{"formula": "In₂Te₅ (diindium pentatelluride)", "sg": "I4/m", "xc": "PET-MAD-S 1.6 (machine-learned potential)", "lowest optical-branch frequency at the BZ center (negative for an imaginary mode) [cm⁻¹]": 43.79}
{"formula": "SrScB₄C₄", "sg": "P4/m", "xc": "PET-OMAD-S (machine-learned potential)", "lowest optical-branch frequency at the BZ center (negative for an imaginary mode) [cm⁻¹]": 119.5}
{"formula": "rhombohedral Ni3Se2", "sg": "R32", "xc": "LDA", "lowest optical-branch frequency at the BZ center (negative for an imaginary mode) [cm⁻¹]": 160.5}
{"formula": "Mo-Ag compound MoAg", "sg": "Cmme", "xc": "SevenNet-l3i5 (machine-learned potential)", "remark": "doubtful: it relaxed to a cell whose proportions differ from the given one's by over 8%", "lowest optical-branch frequency at the BZ center (negative for an imaginary mode) [cm⁻¹]": -44.05}
{"formula": "SnCdSSe", "case": "freestanding sheet, isotropic in-plane strain of -1.6%", "xc": "LDA", "lowest optical-branch frequency at the BZ center (negative for an imaginary mode) [cm⁻¹]": 52.14}
{"formula": "Zn₄SnSiO₈", "sg": "I-4", "xc": "PBEsol", "lowest optical-branch frequency at the BZ center (negative for an imaginary mode) [cm⁻¹]": 78.28}
{"formula": "PbSrZrSnO6", "sg": "F-43m", "xc": "PBEsol", "lowest optical-branch frequency at the BZ center (negative for an imaginary mode) [cm⁻¹]": -169.2, "direction-averaged optical dielectric constant": 5.437, "direction-averaged n(0)": 2.332, "birefringence (ne − no)": 0.000}
{"formula": "CsCl-type PdAl", "case": "-0.5% (110) biaxial strain", "xc": "PBE", "lowest optical-branch frequency at the BZ center (negative for an imaginary mode) [cm⁻¹]": 220.9}
{"formula": "Pb₂ZrHfO₆ (lead zirconium hafnium oxide)", "sg": "Pmm2", "xc": "SevenNet-l3i5 (machine-learned potential)", "lowest optical-branch frequency at the BZ center (negative for an imaginary mode) [cm⁻¹]": -49.08}
{"formula": "CdO (cadmium oxide)", "sg": "P4/nmm", "xc": "PBE+D3(BJ)", "lowest optical-branch frequency at the BZ center (negative for an imaginary mode) [cm⁻¹]": -226.9}
{"formula": "AgCoO₂ (silver cobalt oxide)", "sg": "R-3m", "case": "+0.75% axial strain in the [0001] direction", "xc": "CHGNet 0.3.0+D3(BJ) (machine-learned potential)", "lowest optical-branch frequency at the BZ center (negative for an imaginary mode) [cm⁻¹]": 49.89}
{"formula": "rutile TiO2", "sg": "P42/mnm", "xc": "MACE-MPA-0 (machine-learned potential)", "lowest optical-branch frequency at the BZ center (negative for an imaginary mode) [cm⁻¹]": -111.4}